cubic aluminum arsenide, C replacing Al (CAl), charge state -1, free-carrier scattering neglected, defect concentration 1 × 10²⁰ cm⁻³ / r²SCAN + T-matrix and Boltzmann transport (remark: this method missed its lab check on dopants that give free carriers; the defect's scattering is probably a little low) / lattice thermal conductivity (T = 300 K, boundary mean free path Λ_b = 20 nm): 7.47 W/m·K / lattice thermal conductivity (T = 300 K, boundary mean free path Λ_b = 100 nm): 16.2 W/m·K / lattice thermal conductivity (T = 300 K, boundary mean free path Λ_b = 1000 nm): 28.2 W/m·K
gas-phase negative ion formation via e⁻ + TiF3(OH) → TiF2(OH)⁻ + F / CCSD(T)//ωB97X-D3(BJ) (remark: not checked against measurements; spin-contaminated) / minimum energy thermochemically required for the reaction at 0 K: 5.13 eV
zinc-blende aluminum phosphide [F-43m], Ni replacing Al (NiAl) / r²SCAN with HSE06 band edges (remark: a further charge may be stable; this method missed its lab check) / most positive stable charge state: 0.00 e / lowest stable defect charge state: -1 e
a-In–Ga–Zn–O with cation ratio In:Ga:Zn = 3:1:1, O atom (bonded to 3 In; 3.99 Å from the defect) at an O vacancy holding two H (charge 0; as two H on metals; the missing O was bonded to 1 In and 3 Zn; nearest metals Zn at 1.9 Å, Zn at 2.1 Å, In at 2.1 Å, Zn at 2.8 Å and Zn at 3.3 Å) / r²SCAN (remark: not checked against measurements; a learned potential made the glass; with the core hole its sign may differ) / initial-state oxygen 1s core-electron binding energy minus its mean value in the film without defects: -0.49 eV / initial-state O 1s core-level shift (CLS) from the same atom's binding energy in the pristine structure: -0.07 eV
the gas-phase reaction AsMe2(vinyl) → AsMe2 + vinyl / a collision-limit estimate on ωB97M(2)//PBE0-D3(BJ) (remark: not checked against measurements) / maximum possible log10 k∞ at 200 °C, k∞ in s⁻¹: -15.6 / maximum possible log10 k∞ at 300 °C, k∞ in s⁻¹: -9.6 / maximum possible log10 k∞ at 400 °C, k∞ in s⁻¹: -5.3
bare Ir(111) surface, Cl atom (in Cl3OW; bonded to W, and to Ir of the surface; Cl-W 2.37 Å, Cl-surface Ir 2.45 Å) of reacted WOCl4 (split into Cl3OW (on Ir) and Cl (on Ir)), surface concentration Γ = 0.98 nm⁻² / RPBE ΔSCF on r²SCAN+rVV10 geometries (remark: its lab check passed, but had no case like this; other products may be lower) / Cl 2p3/2 BE (vs. E_F, one-point calibration to experiment): 198.90 eV
bare RuAl(110), C atom (in C4F3; bonded to 2 F and C) of reacted hexafluorobutadiene (split into 3 × F (on Al and Ru) and C4F3 (on Al and Ru)), coverage 1.00 per nm² / PBEsol ΔSCF on r²SCAN+rVV10 geometries (remark: not checked against measurements; other products may be lower) / C 1s binding energy shift with respect to C bound to 2 F and another C in gaseous C4F6 (adsorbate-free surface's work function added): -3.12 eV
zinc-blende SiGe [F-43m], interstitial H, an ordered alloy, charge 0, spin 1/2, about C3v symmetry, nucleus: H with 1 Si at 1.58 Å, part of the defect, 4.33 Å from the atom with the most spin / HSE06 (remark: this charge is never the stable one; probably depends on the cell's size; sensitive to the k-mesh; rough, as it's sensitive to the k-mesh) / eigenvalue of A(¹H) closest to zero: 111 MHz / ¹H A-tensor principal component of second-largest magnitude: 111 MHz / ¹H principal hyperfine coupling constant (largest in magnitude): 112 MHz
a Si dangling bond (backed by two Si and one Ge) near the interface of SiO2 on Si0.5Ge0.5(001) strained to Si, 0.8 Å into the Si0.5Ge0.5 from interface 2, total charge 0, reaction: Si• + H2 → Si-H + H / RPBE (remark: one path at one site in one model; the released atom ends up bonded, not free; the same calculation in HSE06 missed its lab check) / relative energy of the initial state (zero: separated neutral dangling bond and H2 gas molecule): 0.57 eV / transition-state energy relative to the isolated neutral dangling bond and gas-phase H2: 1.59 eV / E(separated products) − E(separated reactants): 1.40 eV
gaseous ZrCl(OH)2⁻, singlet, anion of: chlorodihydroxozirconium / ωB97X-D3(BJ) / q_Hirshfeld(Zr): 0.03 e / q_Hirshfeld(Cl): -0.37 e / partial charge per OH ligand by Hirshfeld partitioning: -0.33 e
gas-phase reaction Si(CH3)3(N(CH3)2) + Si(OCH3)(OSiH3)3 → Si(CH3)3(OCH3) + Si(OSiH3)3(N(CH3)2), second reactant: a molecular model of a methoxy group; surface modeled: silica / PW6B95-D3(BJ)//ωB97X-D3(BJ) (remark: not checked against measurements; part of the path wasn't followed, so the barrier may be higher) / ΔH‡ (298 K, singlet path, vs. separated reactants): 52.8 kJ/mol
aqueous conversion of [CoCl4(H2O)2]⁻ (octahedral, singlet) to [CoCl4(H2O)]⁻ (trigonal bipyramidal, quintet), water gained or lost referenced to the liquid / LC-ωPBE-D3(BJ)/SMD//B3LYP-D4 with no outer waters (remark: not checked against measurements; a closed shell was kept, though an open one is lower; a structure keeps a stray imaginary mode) / change in standard Gibbs free energy at 25 °C: -4.9 kJ/mol
reaction Zr(SH)2(g) + e⁻ → Zr(SH)(g) + SH⁻(g) / CCSD(T)//ωB97X-D3(BJ) (remark: not checked against measurements; a ground state's spin is unsure) / minimum energy thermochemically required for the reaction at 0 K: 1.95 eV
ClF3 on Ru(0001) bearing a (2×2) quarter layer of O at hcp sites, coverage 0.99 per nm², reacted: split into Cl (on Ru) and 3 × F (on Ru), 3 Cl-F bonds opened / r²SCAN+rVV10 (remark: not checked against measurements; other products may be lower) / E_ads for reactive adsorption from the gas phase (negative if exothermic): -9.67 eV
hydrogenated amorphous silicon carbonitride (SiCN:H) with 39% H (modelled as Si36N22C28H54), one He atom, at one cell's lowest site, centred 3.08 Å from the nearest atom of the undisturbed glass, closest contact He to H 3.09 Å / r²SCAN+rVV10 (remark: not checked against measurements; the glass is a bond-switching model) / insertion energy (from the gas phase, negative when bound): -0.03 eV / zero-point correction to the dissolution energy: 0.01 eV
SiO2 glass, one CO2 molecule, one amorphous cell, at its Si9O9 ring bottleneck, nearest atom 2.19 Å from the center in the gas-free matrix, minimum penetrant–matrix distance C–O 2.53 Å / transition-state theory on r²SCAN+rVV10 (remark: not checked against measurements; a learned potential made the glass; may hold only below about 10^4 Pa; uncertain by an order of magnitude or more; a real film may be far more permeable) / decimal logarithm of the permeability P (mol m⁻¹ s⁻¹ Pa⁻¹) of that simulation cell in the dilute-gas limit at 25 °C: -27.8
the asymmetric 26.5° grain boundary (7 -12 4)/(-13 -6 2) (Σ19) in L12 Al3Sc / RPBE (remark: not checked against measurements; a lower structure may exist; may depend on the cell's size) / grain boundary energy per unit area: 0.97 J/m²
a-In–Ga–Zn–O with cation ratio In:Ga:Zn = 2:1:1, In atom (bonded to 5 O; 3.18 Å from the defect) at interstitial H (charge +1; as a hydroxyl; nearest metals Zn at 2.5 Å, In at 2.7 Å, In at 2.8 Å, In at 3.2 Å and In at 3.2 Å) / r²SCAN (remark: such values missed their lab check, which had only other elements; a learned potential made the glass) / ¹¹⁵In C_Q: -105 MHz / quadrupole asymmetry parameter η: 0.52
the gas-phase reaction InH3(NCMe) → InH3 + MeCN, NCMe: acetonitrile / PBE0-D3(BJ) / In-N bond distance to the departing ligand in the reactant complex: 2.409 Å / total Mayer-Wiberg bond order to the leaving ligand: 0.34 / relaxed force constant of the breaking bond: 45 N/m / net charge on the dissociating ligand in the undissociated reactant from Bader analysis: 0.05 e / vertical electronic dissociation energy (unrelaxed fragments): 63 kJ/mol
cyclo[CH(SiH2)CHCHCHCH](ads) → cyclo[CH(SiH)CHCHCHCH](ads) + H(ads) on the Ni-terminated (100) surface of δ-Ni2Si, indexed with b < a < c / RPBE//rev-vdW-DF2 (remark: not checked against measurements) / reaction energy relative to isolated adsorbed species, without coadsorbate interactions: 0.06 eV
molecule of O2 occupying an interstice of a low-density amorphous InGaZnO4 network (mass density 5.53 g/cm³), charge -1, as a superoxide ion, with O bonded to In at 2.41 Å, and O bonded to Zn at 2.03 Å, Zn at 2.20 Å / r²SCAN (remark: a learned potential made the glass) / O–O bond length: 1.326 Å / largest harmonic vibrational wavenumber with only the defect atoms free to move: 1176 cm-1 / average partial charge of that oxygen from Bader analysis: -0.39 e
reaction Ti(CH3)CpCl2* → TiCpCl2* + CH3* on Al-terminated γ-TiAl(110) / optB88-vdW//rev-vdW-DF2 (remark: this method puts whole depositions too far uphill) / reaction energy relative to isolated adsorbed species, without coadsorbate interactions: -0.57 eV
isolated neutral N–O atom pair, head-on approach along the lowest potential curve found, at the stated c.m. energy / scalar-relativistic PBE0 (remark: not checked against measurements) / minimum approach distance at an energy of 1 eV: 0.876 Å / minimum approach distance at an energy of 3 eV: 0.854 Å / minimum approach distance at an energy of 10 eV: 0.795 Å / minimum approach distance at an energy of 30 eV: 0.696 Å / minimum approach distance at an energy of 100 eV: 0.551 Å / minimum approach distance at an energy of 300 eV: 0.4015 Å
Al,Nb co-doped antipolar orthorhombic Pbca HfO2 with 6.25% Al and 6.25% Nb on the cation sites, cell and ions relaxed to zero stress, single Hf28Al2Nb2O64 SQS cell / LDA (remark: not checked against measurements) / short lattice constant of the pseudocubic cell: 4.918 Å / intermediate pseudocubic lattice constant: 4.977 Å / longest pseudocubic axis: 5.147 Å